Q: What does DD-PBE0 on HSE06 geometries give for a complex of a H interstitial defect and Hf at the Al position in wurtzite aluminium nitride [No. 186] (charge +1, spin 1/2, about Cs symmetry, nucleus: Al with 4 N at 1.88 to 1.90 Å, 3.63 Å from the atom with the most spin) (remark: this charge is never the stable one; the isotropic part lacks core polarization)?
A: The isotropic ²⁷Al hyperfine coupling a is 8.11 MHz and the axial ²⁷Al hyperfine coupling b (A∥ = a + 2b) is 0.81 MHz.

Task: estimate the PBEsol on HSE06 geometries result for a complex of an O monovacancy and La at the Al position in alpha-aluminium oxide (charge -1, spin 1/2, about C1 symmetry, nucleus: Al with 5 O at 1.85 to 2.08 Å, 2.85 Å from the atom with the most spin) (remark: the isotropic part lacks core polarization).
Answer: isotropic ²⁷Al hyperfine coupling a 226 MHz and axial ²⁷Al hyperfine coupling b (A∥ = a + 2b) 8.37 MHz